Computed values

With rev-vdW-DF2//r²SCAN+rVV10, we obtain for the reaction O-AlEt(OH)* + H2O → O-Al(OH)2* + C2H6 (co-reactant's ligand exchange; following O-H* + AlEt3 → O-AlEt2* + C2H6 and then O-AlEt2* + H2O → O-AlEt(OH)* + C2H6; the grafted Al is bonded to one O and one OH of the surface) on low-cristobalite SiO₂(101) carrying 4.9 single (Q³) SiOH groups per 100 Å² (1.63 nm² cell) (remark: r2SCAN+rVV10 missed its lab check on barriers) an activation barrier (from the adsorbed state) of 1.30 eV, a transition-state energy (relative to the separated reactants) of 0.30 eV and a reverse barrier (from the adsorbed products) of 1.98 eV.